Simulation summary

crystal & symmetry & theory & net spin moment [Bohr magnetons per atom] \\
\hline
La3VSb5 & P63/mcm & PBEsol & 0.1 \\